ordered Al0.5Ga0.5N (space group P3m1, No. 156), 2/2 superlattice / HSE06+BSE / BSE refractive index at 589 nm: 2.287
zinc-blende BeS (space group F-43m), -1% biaxial strain in the (111) plane / WC / atomic volume: 14.0 Å3/atom
elemental silicon (space group C2/m, No. 12), pressure: 1 GPa / ωB97X / calculated band gap: 5.29 eV [expt.: Si (cubic, Fd-3m) at ambient pressure: band gap 1.11 eV]
AgZn2GaSe4 (space group I-42m, No. 121), +1.2% [110] uniaxial strain / PET-OMat-S+D3(BJ) (machine-learned potential) / lowest q = 0 optical phonon frequency ν_opt (minus sign if imaginary): 37.42 cm-1
Ga6Sb5N (space group P31m, No. 157) / HSE06 / calculated band gap: 0.00 eV
Rb2GeF4Br2 (space group I4/mmm, No. 139) / GGA-PBEsol (remark: without LO-TO splitting) / top zone-centre optical mode: 552 cm-1
NbRu2In (space group Fm-3m, No. 225) / GGA-PBEsol / DOS within ~0.4 eV of EF: 0.226 states/eV per atom / ω_max(Γ) of the simulation cell: 229.6 cm-1
t-zirconium oxide, uniaxial [100] strain of +3%, laterally clamped / HSE06+BSE / BSE refractive index at 589 nm: 2.342 [expt.: ZrO2 (tetragonal, P42/nmc): refractive index 2.05 (film, visible region, approximate)]
PO2 (space group C2, No. 5) / HSE06+D3(BJ) / calculated band gap: 4.81 eV
WTi3C4 (space group Pmm2) / r²SCAN+SOC / atomic volume: 10.7 Å3/atom
GaAl3Sb3As (space group Pm, No. 6) / PET-OMAD-S (machine-learned potential) / Hill-averaged shear modulus GH: 29.56 GPa / modulus of elasticity (Hill average): 74.59 GPa / Poisson's ratio (Voigt–Reuss–Hill average): 0.262 / estimated Vickers hardness (empirical correlation): 4.464 GPa / longitudinal wave speed cL in a polycrystal: 4.522 km/s / isotropic aggregate VS: 2.569 km/s
GaAsO3 (space group R3m, No. 160) / MACE-MPA-0 (machine-learned potential) / atomic volume: 13.3 Å3/atom
Zr2AgAl3 (space group R-3m, No. 166) / PET-OMat-S (machine-learned potential) / C44: 73.52 GPa / Poisson's ratio (Voigt–Reuss–Hill average): 0.217 / longitudinal wave speed cL in a polycrystal: 6.117 km/s / isotropic aggregate VS: 3.675 km/s / Debye temperature ΘD from the average sound velocity: 461.6 K
Au2Ni4In2BC (space group I4/mmm, No. 139) / r²SCAN / atomic volume: 13.4 Å3/atom
Ga2Si2O7 (space group C2/m) / GGA-PBEsol / E_form: -2.41 eV atom⁻¹
calcium monoaluminate (space group P21/m, No. 11), -2.4% [100] uniaxial strain / HSE06+BSE / BSE refractive index at 589 nm: 1.833 [expt.: unstrained CaAl2O4 (P21/c): refractive index 1.643 (at 589 nm)]
Ca4SeSF4 (space group C2/m, No. 12) / GGA-PBEsol / lowest q = 0 optical phonon frequency ν_opt (minus sign if imaginary): 106.9 cm-1 / ε∞ (isotropic average): 3.588 / isotropically averaged refractive index n(λ → ∞): 1.894
Nb3MoCN2 (space group Imm2, No. 44) / HSE06 / E_form: -0.80 eV atom⁻¹
YCu4Zn2 (space group I4/mmm, No. 139), (001) in-plane biaxial strain of +1.5% / HSE06 / calculated band gap: 0.00 eV
Ti3TaIn2C2 (space group P3m1, No. 156) / LDA / E_form: -0.73 eV atom⁻¹
BaRhO6I (space group P312) / HSE06 / calculated band gap: 3.37 eV
CsKRbIrH6 (space group F-43m, No. 216) / GGA-PBEsol / Debye temperature ΘD from the average sound velocity: 207.6 K
ordered SrS0.5Se0.5 (space group P4/mmm, No. 123) / AFQMC / cohesive energy per atom: 4.636 eV atom⁻¹
Hf2TaWSi2 (space group P-4m2, No. 115) / r²SCAN-L / DOS within ~0.4 eV of EF: 0.397 states/eV per atom
Mg4ZnCdS6 (space group C2/m) / r²SCAN / static dielectric constant κ: 26.2
Si2GeGa (space group Cm, No. 8) / HSE06 / DOS within ~0.2 eV of EF: 0.172 states/eV per atom / Hill-averaged shear modulus GH: 43.73 GPa / modulus of elasticity (Hill average): 105.1 GPa / Poisson's ratio (Voigt–Reuss–Hill average): 0.201 / longitudinal wave speed cL in a polycrystal: 5.214 km/s / isotropic aggregate VS: 3.188 km/s
Ti2ZrS5Se (space group P3m1, No. 156) / r²SCAN+SOC / DOS within ~0.2 eV of EF: 0.112 states/eV per atom
ordered Mg0.5Cd0.5S (space group P-4m2, No. 115), (001) in-plane biaxial strain of -2.4% / BLYP / atomic volume: 25.1 Å3/atom
RbNaHgF6 (space group P312, No. 149) / r²SCAN (remark: doubtful: a missing or small moment may come from starting with too little spin, or none; without LO-TO splitting) / top zone-centre optical mode: 452 cm-1
BaAu2Sn2 (space group I4/mmm) / MACE-MPA-0 (machine-learned potential) / lowest q = 0 optical phonon frequency ν_opt (minus sign if imaginary): 35.75 cm-1
B20 nickel monosilicide (space group P213, No. 198) / BEEF-vdW / DOS within ~0.2 eV of EF: 0.353 states/eV per atom
niobium(II) sulfide (space group P-6m2, No. 187) / LDA / DOS within ~0.2 eV of EF: 0.578 states/eV per atom / Fermi-surface average of vF: 5.954 10⁵ m/s